| formula | space group | system | theory | result |
|---|---|---|---|---|
| HfZr3P4 | P-3m1 | - | DFT-PBEsol | E_form -1.47 eV per atom |
| RbZnInCl6 | P312, No. 149 | - | DFT-r2SCAN | E_form -1.60 eV per atom |
| MgHf3N | Pm-3m, No. 221 | - | DFT-PBEsol | lowest optical phonon frequency at Γ (imaginary shown as negative) 131.1 cm^-1 |
| FeCo15Ni4 | P4/mmm, No. 123 | under 2.5 GPa pressure | DFT-r2SCAN | a 3.491 Å; c-axis length 17.46 Å; density 9.168 g/cm3; mean distance to the closest neighbouring atom 2.455 Å; shortest Fe nearest-neighbour distance 2.468 Å; distance from Fe to its farthest first-shell neighbor 2.506 Å |
| Nb3Pt2 | I4/mmm, No. 139 | - | DFT-r2SCAN | density 13.02 g/cm3; mean distance to the closest neighbouring atom 2.750 Å; a 3.358 Å; c-axis length 15.13 Å; mean distance d_avg of the 14 nearest atoms from the Pt site 2.980 Å |
| CrMn2Pd | Fm-3m, No. 225 | - | PET-OMat-S (machine-learned potential) | volume per atom 14.3 Å3/atom |
| Zn2Cd2SeTe3 | Amm2 | - | DFT-r2SCAN | density 5.616 g/cm3; mean distance to the closest neighbouring atom 2.624 Å; a 4.378 Å; unit-cell edge length b 8.798 Å; c-axis length 12.55 Å; mean distance d_avg of the 4 nearest atoms from the Zn site 2.624 Å |
| BaAl2PbO6 | R-3, No. 148 | - | N12 | volume per atom 14.6 Å3/atom |